DFT results

Ca3Cu8O11 (calcium copper oxide) in P2/m, monoclinic by r2SCAN+U+rVV10 → atomic volume 12 A^3/atom
Ba2Sr3O5 in R-3m by r2SCAN meta-GGA → calculated density 5.47 g/cm3, formation energy ΔEcp relative to the most competing phases 76 meV/atom, cohesive energy 5.18 eV atom⁻¹
Cu2IrO4 (copper iridium oxide) in P2_1, monoclinic by r2SCAN meta-GGA → atomic volume 10 A^3/atom
LiFe2Pd3Al6 intermetallic in P-3m1, trigonal, pair: Fe Li by a learned potential, in random cells that it relaxed and DFT didn't → MLIP ordering energy (MLIP-relaxed cells, no DFT relaxation) 0.0 meV/atom
YScAl2O6 in Pmn21 by r2SCAN meta-GGA → enthalpy of formation -3.6 eV atom⁻¹
TaMn2B4 in Immm by r2SCAN meta-GGA → largest site-resolved magnetic moment 2.35 μ_B, saturation magnetization 0.88 T, absolute DOS spin polarization at EF 20 %, energetic preference for ferromagnetism over the lowest-lying alternative ordering 61 meV per magnetic atom
Sc3Se4 in Cmmm by r2SCAN meta-GGA → G 46 GPa, Young's modulus 111 GPa
PtTiSF6 in P-1, triclinic by r2SCAN+U+rVV10 → calculated density 5.01 g/cm3, formation energy ΔEcp relative to the most competing phases 49 meV/atom